{"formula": "Nb3ICl6", "sg": "I4/mmm", "xc": "r2SCAN+rVV10", "magnetic moment per atom [μ_B/atom]": 0.00}
{"formula": "orthorhombic La3Cu4Ge4", "sg": "Immm", "xc": "DFT-r2SCAN", "formation energy per atom [eV/atom]": -0.69}
{"formula": "rhombohedral Sm3CF5", "sg": "R3m", "xc": "DFT-r2SCAN", "atomic volume [Å³ per atom]": 14.2}
{"formula": "tetragonal NaNi2Si2", "sg": "I4/mmm", "xc": "DFT-r2SCAN", "atomic volume [Å³ per atom]": 14.5}
{"formula": "trigonal SrZn2As2", "sg": "P-3m1", "xc": "DFT-r2SCAN", "crystallographic density Dx [g/cm^3]": 5.47, "E_compound − E_competing phases [meV/atom]": -91, "cohesive energy [eV/atom]": 2.91}
{"formula": "nitratine (NaNO3)", "sg": "R-3c", "observed": "density = 2.26 g/cm³ (trigonal, single crystal), cohesive energy = 1795.4 kJ/mol (298 K)", "xc": "DFT-r2SCAN", "crystallographic density Dx [g/cm^3]": 2.32, "E_compound − E_competing phases [meV/atom]": -249, "cohesive energy [eV/atom]": 3.88}
{"formula": "monoclinic Mo2SbS2", "sg": "P21/m", "xc": "DFT-PBEsol", "computed bandgap energy [eV]": 0.00}
{"formula": "scheelite-type rubidium pertechnetate", "sg": "I41/a", "xc": "DFT-HSE06", "computed smallest direct band-gap energy Eg,dir [eV]": 4.93}
{"formula": "tetragonal ThPt2Ge2", "sg": "P4/nmm", "xc": "r2SCAN+rVV10", "computed bandgap energy [eV]": 0.00}
{"formula": "rhombohedral Na3AuPo2", "sg": "R-3c", "xc": "r2SCAN+rVV10", "crystallographic density Dx [g/cm^3]": 5.84, "E_compound − E_competing phases [meV/atom]": 26, "cohesive energy [eV/atom]": 2.70}
{"formula": "B2 nickel monoaluminide(110) surface", "xc": "RPBE", "carbon adsorption energy calculated with the RPBE functional [eV]": 2.79}
{"formula": "SnS, doped with 10^17.9 cm⁻³ Ga, grown at 295 °C with anion share 1 and 10^−2.5 bar of hydrogen, annealed at 275 °C", "xc": "Our DFT code (r2SCAN)", "remark": "hydrogen from H2 or its compound with the anion, whichever gives it the lower chemical potential", "log10 of the hole concentration in cm⁻³": 19.42, "acceptor depth [eV]": 0.0617, "log₁₀ solid solubility (cm⁻³)": 12.70, "supersaturation in energy terms [eV]": 0.587}
{"formula": "tetragonal Ni3RhAs2(111) surface", "sg": "P4mm", "xc": "RPBE", "hydrogen adsorption energy calculated with the RPBE functional [eV]": -0.45, "*CH3 adsorption energy ΔE from RPBE [eV]": 0.91, "RPBE adsorption energy of H relative to that of CH3 [eV]": -1.36}
{"formula": "HfO2: polar orthorhombic HfO2 with 1 O, 1 Zr and 1 H added, and 1 Hf removed, in charge state −2, structure d8943a", "xc": "Our DFT code (PBEsol)", "energy relative to the starting structure [eV]": 0.25}
{"formula": "monoclinic Ca3YNi6", "sg": "Cm", "xc": "DFT-r2SCAN", "computed bandgap energy [eV]": 0.00}
{"formula": "tetragonal Th3N2S2F2", "sg": "I4mm", "xc": "vdW-DF3-opt2", "computed bandgap energy [eV]": 0.07}
{"formula": "sample of GeO2 grown at 600 °C (anion share 1) with 10^16.3 Ga and 10^16 Bi dopant atoms per cubic centimeter", "xc": "VASP (PBEsol with hybrid band edges)", "Fermi level at room temperature [eV]": 0.642, "acceptor depth [eV]": 0.178, "log₁₀ solid solubility (cm⁻³)": 16.10, "supersaturation in energy terms [eV]": 0.0739}
{"formula": "doped AlGa3As3P layer (d = 1.4 µm, N = 1·10¹⁵ cm⁻³)", "xc": "VASP (PBE)", "breakdown voltage VB [V]": 46.6, "log10 tunnel current at BV [A/cm²]": -9.02, "electron ionisation threshold energy [eV]": 2.52}
{"formula": "monoclinic OsRh2Ir2(112) surface", "sg": "C2/m", "xc": "RPBE", "RPBE E_ads(N2, molecular) [eV]": -0.36}
{"formula": "TiNbPd8", "sg": "R-3m", "xc": "DFT-r2SCAN", "magnetic moment per atom [μ_B/atom]": 0.00}
{"formula": "trigonal CsLi3Pt6", "sg": "P-31m", "xc": "DFT-PBE", "crystallographic density Dx [g/cm^3]": 10.90, "E_compound − E_competing phases [meV/atom]": -36, "cohesive energy [eV/atom]": 4.36, "DOS(EF) [per eV per atom]": 0.31}
{"formula": "corderoite (Hg3S2Cl2)", "sg": "I213", "observed": "density = 6.827 g/cm³ (corderoite, from X-ray cell)", "xc": "DFT-r2SCAN", "crystallographic density Dx [g/cm^3]": 6.60, "E_compound − E_competing phases [meV/atom]": -64, "cohesive energy [eV/atom]": 1.96}
{"formula": "WS2:Nb ([Nb] = 10^20.46 cm⁻³, growth temperature 775 °C, anion share 0.6)", "xc": "VASP (PBEsol with hybrid band edges)", "remark": "an upper limit", "log10(compensating charge concentration [cm^-3])": 12}
{"formula": "B-doped Si(001) with +1.5% applied strain in Sb ambient (Δμ_Sb = −0.46 eV)", "xc": "DFT-r2SCAN", "surface energy per unit area [J/m²]": 0.761, "threshold chemical potential for clearing [eV]": -1.11, "distance in chemical potential to a phase boundary [eV]": 0.63, "segregation energy (E_segr) [eV]": 0.0729}